Simulation summary

formula; case; theory; remark; result
a-In–Ga–Zn–O with cation ratio In:Ga:Zn = 3:2:1; Zn atom (bonded to 4 O at 1.94 to 2.24 Å), non-defective cell, melt-quench realization 4; r2SCAN with semicore states; "such values missed their lab check; a learned potential made the glass"; quadrupole coupling C_Q of ⁶⁷Zn 18.3 MHz
amorphous ternary oxide containing gallium and zinc in a mole ratio of 1 to 2; Zn atom (bonded to 5 O at 1.94 to 2.23 Å), non-defective cell, melt-quench realization 4; r2SCAN with semicore states; "such values missed their lab check; a learned potential made the glass"; quadrupole coupling C_Q of ⁶⁷Zn 29.7 MHz
amorphous ternary oxide containing indium and zinc in a mole ratio of 1 to 2; "Zn atom (neighbours O at 1.92, 1.99 and 2.00 Å; H at 1.75 Å; nearest metal Zn at 3.02 Å; 1.75 Å from the defect) at an O vacancy holding two H (charge 0; as two H on metals; the missing O was bonded to 1 In and 3 Zn; nearest metals Zn at 1.9 Å, Zn at 2.0 Å, In at 2.1 Å, Zn at 2.7 Å and Zn at 2.9 Å)"; r2SCAN; "such values missed their lab check; a learned potential made the glass"; "quadrupole coupling C_Q of ⁶⁷Zn 18.6 MHz; field-gradient asymmetry η 0.57"
amorphous Ga-Zn oxide (Ga:Zn = 1:5); "Zn atom (bonded to 3 O; to 4 O without the defect; 2.28 Å from the defect) at an O vacancy with one H 2.8 Å away (charge -1; as H on metal; the missing O was bonded to 1 Ga and 2 Zn; the metals nearest to the vacant site are Zn at 1.5 Å, Ga at 1.6 Å, Zn at 1.9 Å, Zn at 3.2 Å and Zn at 3.5 Å)"; LAK on r2SCAN geometries; "such values missed their lab check; a learned potential made the glass; metals trap two of the electrons, and in HSE06 such forms are almost never as stable as charge +1"; quadrupole coupling C_Q of ⁶⁷Zn 46.7 MHz
amorphous In-Ga-Zn oxide (In:Ga:Zn = 2:1:3); "Zn atom (bonded to 5 O; 3.39 Å from the defect) at an O vacancy holding one H (charge +1; as H on metal; the missing O was bonded to 1 In and 2 Zn; nearest metals Zn at 1.8 Å, In at 2.0 Å, Zn at 2.6 Å, Zn at 3.4 Å and Zn at 3.4 Å)"; LAK on r2SCAN geometries; "such values missed their lab check; a learned potential made the glass"; quadrupole coupling C_Q of ⁶⁷Zn 11.3 MHz
amorphous ternary oxide containing indium and zinc in a mole ratio of 1 to 5; "Zn atom (bonded to 5 O; to 4 O without the defect; 3.86 Å from the defect) at interstitial H (charge -1; as H on metal; nearest metals Zn at 1.7 Å, In at 1.9 Å, In at 2.8 Å, Zn at 2.8 Å and Zn at 2.9 Å)"; LAK on r2SCAN geometries; "such values missed their lab check; a learned potential made the glass; usually not the lowest form at this charge"; quadrupole coupling C_Q of ⁶⁷Zn -11.2 MHz
a-In–Ga–Zn–O with cation ratio In:Ga:Zn = 1:3:2; "Zn atom (bonded to 5 O; 3.74 Å from the defect) at interstitial H (charge -1; as a hydroxyl; nearest metals Ga at 2.5 Å, Zn at 2.5 Å, Zn at 2.6 Å, Ga at 2.7 Å and In at 2.9 Å)"; HSE06 on r2SCAN geometries; "such values missed their lab check; a learned potential made the glass; metals trap two of the electrons, and in HSE06 such forms are almost never as stable as charge +1; includes a lasting rearrangement of the glass"; quadrupole coupling C_Q of ⁶⁷Zn -24.4 MHz
a-In–Ga–Zn–O with cation ratio In:Ga:Zn = 1:2:1; "Zn atom (bonded to 5 O; 3.23 Å from the defect) at an O vacancy (charge 0; the missing O was bonded to 1 In, 1 Ga and 1 Zn; nearest metals Ga at 1.6 Å, Zn at 1.8 Å, In at 2.5 Å, Zn at 3.2 Å and Ga at 3.3 Å)"; HSE06 on r2SCAN geometries; "such values missed their lab check; a learned potential made the glass"; quadrupole coupling C_Q of ⁶⁷Zn 21.7 MHz
a-In–Ga–Zn–O with cation ratio In:Ga:Zn = 1:3:6; "Zn atom (bonded to 4 O; 2.83 Å from the defect) at interstitial H (charge -1; as a hydroxyl; nearest metals Zn at 2.2 Å, Zn at 2.4 Å, Ga at 2.4 Å, Zn at 2.7 Å and Zn at 2.8 Å)"; r2SCAN; "such values missed their lab check; a learned potential made the glass; metals trap two of the electrons, and in HSE06 such forms are almost never as stable as charge +1; includes a lasting rearrangement of the glass"; "quadrupole coupling C_Q of ⁶⁷Zn 33.9 MHz; field-gradient asymmetry η 0.45"
amorphous ternary oxide containing gallium and zinc in a mole ratio of 2 to 1; "Zn atom (with a share of the trapped electrons; neighbours O at 2.01, 2.01 and 2.23 Å; nearest metal Ga at 2.49 Å; 1.6 Å from the defect) at an O vacancy (charge 0; the missing O was bonded to 2 Ga and 1 Zn; nearest metals Zn at 1.6 Å, Ga at 1.7 Å, Ga at 2.4 Å, Ga at 3.1 Å and Ga at 3.2 Å)"; HSE06 on r2SCAN geometries; "such values missed their lab check; a learned potential made the glass"; "quadrupole coupling C_Q of ⁶⁷Zn 25.5 MHz; field-gradient asymmetry η 0.27"
amorphous In-Ga-Zn oxide (In:Ga:Zn = 1:1:2); "Zn atom (bonded to 4 O; 2.24 Å from the defect) at an O vacancy (charge +2; the missing O was bonded to 1 Ga and 3 Zn; nearest metals Zn at 2.2 Å, Zn at 2.3 Å, Zn at 2.3 Å, Ga at 2.7 Å and Zn at 3.2 Å)"; HSE06 on r2SCAN geometries; "such values missed their lab check; a learned potential made the glass"; quadrupole coupling C_Q of ⁶⁷Zn 48.4 MHz
amorphous In-Ga-Zn oxide (In:Ga:Zn = 4:2:3); "Zn atom (bonded to 4 O; 3.12 Å from the defect) at interstitial H (charge +1; as a hydroxyl; nearest metals In at 2.6 Å, In at 2.7 Å, In at 2.8 Å, In at 2.9 Å and Ga at 3.1 Å)"; LAK on r2SCAN geometries; "such values missed their lab check; a learned potential made the glass"; quadrupole coupling C_Q of ⁶⁷Zn 28.0 MHz
a-In–Ga–Zn–O with cation ratio In:Ga:Zn = 3:1:1; "Zn atom (bonded to 4 O; 2.51 Å from the defect) at interstitial H (charge -1; as a hydroxyl; nearest metals Zn at 2.3 Å, In at 2.5 Å, Zn at 2.5 Å, In at 2.7 Å and In at 3.0 Å)"; LAK on r2SCAN geometries; "such values missed their lab check; a learned potential made the glass; metals trap two of the electrons, and in HSE06 such forms are almost never as stable as charge +1"; quadrupole coupling C_Q of ⁶⁷Zn -30.0 MHz
amorphous ternary oxide containing indium and zinc in a mole ratio of 1 to 3; "Zn atom (bonded to 3 O; to 4 O without the defect; 1.79 Å from the defect) at an O vacancy (charge 0; the missing O was bonded to 2 In and 2 Zn; nearest metals Zn at 1.8 Å, In at 2.2 Å, In at 2.2 Å, Zn at 2.4 Å and Zn at 3.1 Å)"; LAK on r2SCAN geometries; "such values missed their lab check; a learned potential made the glass; it may ionize in a larger cell"; quadrupole coupling C_Q of ⁶⁷Zn -13.3 MHz
a-In–Ga–Zn–O with cation ratio In:Ga:Zn = 5:1:6; "Zn atom (bonded to 4 O; 3.27 Å from the defect) at an O vacancy with one H 2.6 Å away (charge -1; as H on metal; the missing O was bonded to 2 In and 2 Zn; the metals nearest to the vacant site are In at 1.6 Å, In at 1.9 Å, Zn at 2.6 Å, Zn at 2.7 Å and Zn at 2.9 Å)"; r2SCAN; "such values missed their lab check; a learned potential made the glass; it may ionize in a larger cell; metals trap two of the electrons, and in HSE06 such forms are almost never as stable as charge +1"; "quadrupole coupling C_Q of ⁶⁷Zn 21.7 MHz; field-gradient asymmetry η 0.14"
amorphous ternary oxide containing gallium and zinc in a mole ratio of 5 to 1; "Zn atom (bonded to 4 O; 3.07 Å from the defect) at interstitial H (charge -1; as H on metal; nearest metals Ga at 1.6 Å, Zn at 2.0 Å, Ga at 3.1 Å, Zn at 3.1 Å and Zn at 3.2 Å)"; r2SCAN; "such values missed their lab check; a learned potential made the glass; usually not the lowest form at this charge; includes a lasting rearrangement of the glass"; "quadrupole coupling C_Q of ⁶⁷Zn 24.0 MHz; field-gradient asymmetry η 0.51"
a-In–Ga–Zn–O with cation ratio In:Ga:Zn = 1:1:4; "Zn atom (bonded to 5 O; 3.79 Å from the defect) at an O vacancy (charge 0; the missing O was bonded to 2 In and 2 Zn; nearest metals In at 1.5 Å, Zn at 1.8 Å, Zn at 2.2 Å, Ga at 3.0 Å and In at 3.1 Å)"; LAK on r2SCAN geometries; "such values missed their lab check; a learned potential made the glass"; quadrupole coupling C_Q of ⁶⁷Zn -27.9 MHz
amorphous ternary oxide containing indium and zinc in a mole ratio of 5 to 1; "Zn atom (bonded to 4 O; to 5 O without the defect; 3.16 Å from the defect) at an O vacancy holding one H (charge -1; as H on metal; the missing O was bonded to 4 In; nearest metals In at 2.0 Å, In at 2.2 Å, In at 2.3 Å, In at 2.4 Å and Zn at 3.3 Å)"; LAK on r2SCAN geometries; "such values missed their lab check; a learned potential made the glass; it may ionize in a larger cell; metals trap two of the electrons, and in HSE06 such forms are almost never as stable as charge +1"; quadrupole coupling C_Q of ⁶⁷Zn 43.1 MHz
amorphous ternary oxide containing gallium and zinc in a mole ratio of 1 to 1; "Zn atom (bonded to 4 O; 3.63 Å from the defect) at an O vacancy holding one H (charge -1; as H on metal; the missing O was bonded to 2 Ga and 1 Zn; nearest metals Ga at 1.8 Å, Ga at 1.8 Å, Zn at 2.4 Å, Zn at 3.0 Å and Zn at 3.3 Å)"; HSE06 on r2SCAN geometries; "such values missed their lab check; a learned potential made the glass; metals trap two of the electrons"; quadrupole coupling C_Q of ⁶⁷Zn 35.6 MHz
InGaZnO4 in the amorphous phase; "Zn atom (bonded to 5 O; 3.53 Å from the defect) at an O vacancy with one H 3.4 Å away (charge -1; as H on metal; the missing O was bonded to 3 In and 1 Ga; the metals nearest to the vacant site are Ga at 1.5 Å, Zn at 1.9 Å, Ga at 2.2 Å, Zn at 3.2 Å and Ga at 3.3 Å)"; LAK on r2SCAN geometries; "such values missed their lab check; a learned potential made the glass; metals trap two of the electrons, and in HSE06 such forms are almost never as stable as charge +1"; quadrupole coupling C_Q of ⁶⁷Zn 28.9 MHz
a-In–Ga–Zn–O with cation ratio In:Ga:Zn = 1:4:1; "Zn atom (bonded to 4 O; 2.86 Å from the defect) at an O vacancy holding one H (charge +1; as H on metal; the missing O was bonded to 1 In, 2 Ga and 1 Zn; nearest metals Ga at 1.8 Å, In at 2.3 Å, Ga at 2.8 Å, Zn at 2.9 Å and Zn at 3.2 Å)"; HSE06 on r2SCAN geometries; "such values missed their lab check; a learned potential made the glass"; quadrupole coupling C_Q of ⁶⁷Zn 24.3 MHz
amorphous In-Zn oxide (In:Zn = 2:1); "Zn atom (bonded to 4 O; 3.65 Å from the defect) at an O vacancy (charge 0; the missing O was bonded to 3 In; nearest metals In at 1.3 Å, In at 1.7 Å, In at 3.4 Å, Zn at 3.5 Å and In at 3.5 Å)"; HSE06 on r2SCAN geometries; "such values missed their lab check; a learned potential made the glass; the structure isn't a minimum in HSE06; it may ionize in a larger cell; includes a lasting rearrangement of the glass"; quadrupole coupling C_Q of ⁶⁷Zn 7.5 MHz
a-In–Ga–Zn–O with cation ratio In:Ga:Zn = 2:3:1; "Zn atom (bonded to 4 O; 3.40 Å from the defect) at interstitial H (charge -1; as a hydroxyl; nearest metals Ga at 2.6 Å, Ga at 2.6 Å, Ga at 2.8 Å, Ga at 3.4 Å and Zn at 3.4 Å)"; LAK on r2SCAN geometries; "such values missed their lab check; a learned potential made the glass; it may ionize in a larger cell; metals trap two of the electrons, and in HSE06 such forms are almost never as stable as charge +1"; quadrupole coupling C_Q of ⁶⁷Zn 17.4 MHz
a-In–Ga–Zn–O with cation ratio In:Ga:Zn = 10:1:1; "Zn atom (bonded to 5 O; to 4 O without the defect; 2.48 Å from the defect) at interstitial H (charge +1; as a hydroxyl; nearest metals Zn at 2.5 Å, In at 2.8 Å, In at 2.9 Å, In at 3.0 Å and In at 3.0 Å)"; HSE06 on r2SCAN geometries; "such values missed their lab check; a learned potential made the glass; the structure isn't a minimum in HSE06; includes a lasting rearrangement of the glass; the sign means little, as η is near 1"; quadrupole coupling C_Q of ⁶⁷Zn -17.5 MHz